DFT results

Formula & Space group & Case & Theory & Remark & Result \\
\hline
tetragonal In5GaTe8 & I-4 & -1.5% uniaxial deformation along [001] & DFT (r2SCAN) & - & density of states within about 0.4 eV of the Fermi level 0.286 states/eV per atom; energy relative to the unstrained cell 0.707 meV/atom; uniaxial stress, positive in tension -0.473 GPa \\
trigonal Pt5Se6Te4 & P-3m1 & +0.75% uniaxial deformation along [1-100] & r²SCAN+D3(BJ) & - & density of states within about 0.4 eV of the Fermi level 0.332 states/eV per atom; energy relative to the unstrained cell 0.467 meV/atom; uniaxial stress, positive in tension 0.898 GPa \\
monoclinic LaY5Bi6 & C2/m & - & WC & - & density of states within about 0.4 eV of the Fermi level 0.179 states/eV per atom \\
orthorhombic GdCoPbSi2 & Fmm2 & - & DFT (r2SCAN) & - & density of states within about 0.4 eV of the Fermi level 0.365 states/eV per atom; spin polarisation near the Fermi level -1.87 %; largest spin moment on one atom 6.798 μB \\
monoclinic Ir4CuAuZn6 & C2/m & atomic ordering with C2/m symmetry & vdW-DF2 & doubtful & density of states within about 0.4 eV of the Fermi level 0.250 states/eV per atom \\
Ta2NbMo3 & P4/mmm & - & DFT-LDA & - & density of states within about 0.4 eV of the Fermi level 0.751 states/eV per atom \\
tetragonal Fe3AlSiGe & P4/nmm & - & TASK & - & density of states within about 0.4 eV of the Fermi level 0.571 states/eV per atom \\
rhombohedral CaY3Al8 & R3m & - & OFR2 & - & density of states within about 0.4 eV of the Fermi level 0.529 states/eV per atom \\
orthorhombic Pt2Ge3Si & Aem2 & - & DFT (PBEsol) & - & density of states within about 0.4 eV of the Fermi level 0.294 states/eV per atom \\
trigonal HfTa3Si2C6 & P3m1 & - & HSEsol & - & density of states within about 0.4 eV of the Fermi level 0.184 states/eV per atom \\
trigonal NbPt3S8 & P-3m1 & (0001) in-plane biaxial strain of +2.4% & HSE06+D3(BJ) & - & density of states within about 0.4 eV of the Fermi level 0.147 states/eV per atom \\
trigonal Ag2SnBi & P3m1 & - & MGGAC & - & density of states within about 0.4 eV of the Fermi level 0.399 states/eV per atom \\